We ran r²SCAN+rVV10//rev-vdW-DF2 on the reaction CH3C(O)O* → CH2C(O)O* + H* on Mo(111) (remark: the same calculation in rev-vdW-DF2 missed its lab check) and found that its energy barrier for the surface reaction from the adsorbed initial state is 0.89 eV.